Sn3GeO5(0 0 1) surface (P21, monoclinic), outermost layer half a plane of Sn, subsurface Sn / r2SCAN meta-GGA / outward shift δz of outer Sn atoms with respect to mid-slab: -0.26 angstrom
Nb3GaC (Cmcm), (010) surface, ending in Ga over 2 Nb / r2SCAN meta-GGA / outward shift δz of outer Ga atoms with respect to mid-slab: -0.01 angstrom